DFT results

formula	symmetry	system	theory	change in total supercell magnetisation on introducing a vacancy [μB]
InZr4Ge7	I-4m2	neutral missing Zr atom (VZr)	DFT (r2SCAN)	0.00
AlAg2Ca2	Immm	neutral missing Ca atom (VCa)	DFT (r2SCAN)	0.00
Al3PtTh	I4mm	neutral missing Al atom (VAl)	DFT (r2SCAN)	0.00
wurtz-stannite Ag2HgGeS4	Pmn21	neutral S vacancy	hybrid DFT (HSE06)	0.00